DFT results

[r2SCAN+U shifted to the HSE06 gap] Ca3Fe2(SeO3)6 (R-3c, #167): n_⊥c (λ = 589 nm) = 2.00, c-axis refractive index at 589 nm = 1.87
[r2SCAN+rVV10 shifted to the HSE06 gap] AlSiS3 (P-31m, #162): n_⊥c (λ = 589 nm) = 2.68, c-axis refractive index at 589 nm = 2.32
[r2SCAN shifted to the HSE06 gap] Ag2BAsS4 (Pmn2_1, #31): index of refraction for a-polarized light (589 nm) = 4.55, n_b(589 nm) = 2.85, c-axis refractive index at 589 nm = 3.27
[r2SCAN shifted to the HSE06 gap with spin–orbit coupling] InOAt (Pmmn, #59): index of refraction for a-polarized light (589 nm) = 2.97, n_b(589 nm) = 2.19, c-axis refractive index at 589 nm = 2.90
[r2SCAN+rVV10 shifted to the HSE06 gap] C14H15NO2S (P-1): refractive index at 589 nm in a direction 19° from the b axis = 1.71, index of refraction at 34° to the a-axis for a wavelength of 589 nm = 1.83, principal index of refraction at λ = 589 nm with vibration direction 49° from c = 1.92
[r2SCAN shifted to the HSE06 gap] Na2InCrS4 (P2/m, #10): index of refraction at 589 nm for light polarized perpendicular to the ab-plane = 2.44, index of refraction for a-polarized light (589 nm) = 2.67, n_b(589 nm) = 2.70
[r2SCAN+U shifted to the HSE06 gap] LiPbMnO4 (Imma, #74): index of refraction for a-polarized light (589 nm) = 2.27, n_b(589 nm) = 2.23, c-axis refractive index at 589 nm = 2.07
[r2SCAN shifted to the HSE06 gap] Ca2Mg2CuP3 (P6_3/mmc, #194): n_⊥c (λ = 589 nm) = 3.32, c-axis refractive index at 589 nm = 3.09
[r2SCAN+rVV10 shifted to the HSE06 gap] C28H18Cl6 (P-1, #2): principal index of refraction at λ = 589 nm with vibration direction 33° from c = 1.75, index of refraction at 18° to the a-axis for a wavelength of 589 nm = 1.86, refractive index at 589 nm in a direction 50° from the b axis = 1.96
[r2SCAN+U shifted to the HSE06 gap] MgFeVMo3O14 (P21): index of refraction at 46° to the a-axis for a wavelength of 589 nm = 2.02, n_b(589 nm) = 2.09, principal index of refraction at λ = 589 nm with vibration direction 24° from c = 2.11
[r2SCAN+U+rVV10 shifted to the HSE06 gap] ordered Na0.5Li0.5FeCl4 (I-4m2, #119): n_⊥c (λ = 589 nm) = 1.83, c-axis refractive index at 589 nm = 1.91
[r2SCAN shifted to the HSE06 gap] Zn2VIO7 (Pc): refractive index at 589 nm approximately along c* = 2.05, n_b(589 nm) = 2.14, index of refraction at 3° to the a-axis for a wavelength of 589 nm = 2.20